| Compound | Space group | Theory | ΔH_mix relative to La₂Ti₂O₇ (Fd-3m) and La₂Hf₂O₇ (Fd-3m) [meV/atom] |
|---|---|---|---|
| La₂HfTiO₇ | Imma | GGA-PBE | 3.378 |